Sn3CSi20 in P3m1 was studied in PBE, where its ρ equals 3.074 g/cc, its mean nearest-neighbour distance equals 2.307 Å, its a-axis lattice constant equals 7.811 Å, its length of lattice vector c equals 9.506 Å, its average distance d_avg from Sn to the 4 nearest atoms equals 2.565 Å and its average distance d_avg from C to the 4 nearest atoms equals 1.999 Å.
Within PBE, the (10-10) surface of Nb2CO in R-3m (4.6 Å film) is found to have an electronic density of states near the Fermi level (within about 0.2 eV) of 0.683 states/eV per atom.
Within r2SCAN, a neutral Ti vacancy in half-Heusler TiCoSb in F-43m (24-atom cell) is found to have a total spin magnetic moment of the cell of 2 Bohr magnetons and a largest on-site spin moment of 0.863 Bohr magnetons.
Within PET-MAD-S 1.6 (machine-learned potential), the (001) surface of ordered Ta0.2Nb0.8N in I4/m (slab thickness = 8.7 Å) is found to have a surface energy of 1.23 J/m^2.
Within r2SCAN, ordered Cd0.2Hg0.2Zn0.6S in R3m is found to have an a-axis lattice constant of 3.932 Å and a length of lattice vector c of 49.05 Å.
Within HSE06@PBE, a Pb_Na center in NaLuO2 in I4_1/amd (substituted fraction x = 1/8) is found to have a computed largest energy gap near the Fermi level of 2.472 eV, a computed E_LUMO − E_HOMO of 1.177 eV, a total spin magnetic moment of the cell of 1 Bohr magnetons and a largest on-site spin moment of 0.170 Bohr magnetons.
The (10-10) surface of Mg5Au in R32 (slab thickness = 4.6 Å) was studied in r2SCAN, where its electronic density of states near the Fermi level (within about 0.2 eV) equals 0.511 states/eV per atom.
Within PBEsol, a S_P center in Nb2CP in P6_3/mmc (substituted fraction x = 1/8) is found to have an electronic density of states near the Fermi level (within about 0.4 eV) of 0.362 states/eV per atom.
A nanosheet of MnBi2Se2Te2 in R3m (1 monolayer) was studied in rev-vdW-DF2, where its largest on-site spin moment equals 4.196 Bohr magnetons.
The (001) surface of theta-Al2O3 (slab thickness = 5.5 Å) was studied in PBE, where its computed VBM–CBM gap equals 2.95 eV. Experiment gives bulk Al2O3 (θ, C2/m) a band gap of 7.4 eV.
Within PBEsol, a nanosheet of ordered TaTe1.25S0.75 (remark: doubtful) is found to have an electron work function of 5.05 eV.
A neutral Mg_I center in a sheet of MgI2 (36-atom supercell) was studied in HSE06, where its computed largest energy gap near the Fermi level equals 1.709 eV, its computed E_LUMO − E_HOMO equals 1.349 eV, its total spin magnetic moment of the cell equals 1 Bohr magnetons and its largest on-site spin moment equals 0.089 Bohr magnetons.
PbCl2 in Fm-3m was studied in PBEsol, where its a-axis lattice constant equals 6.913 Å, its ρ equals 5.590 g/cc, its mean nearest-neighbour distance equals 2.994 Å and its minimum distance between any two atoms equals 2.994 Å. In the lab, PbCl2 (Pnma) shows a density of 5.85 g/cm³ (293 K).
A Cr_Mo center in MoSeTe in P6_3mc (25% Cr-doped) was studied in HSE06 (remark: doubtful), where its computed largest energy gap near the Fermi level equals 0.565 eV and its computed E_LUMO − E_HOMO equals 0.565 eV.
Within PBE, a neutral V_Nb center (next to 12 Co and 4 Nb) in TiNb3Co8 in P-4m2 (24-atom supercell) is found to have an electronic density of states near the Fermi level (within about 0.4 eV) of 1.409 states/eV per atom.
Within PBE, the (100) surface of TiIrO4 in Cmmm (9.5 Å film) is found to have an electron work function of 5.83 eV.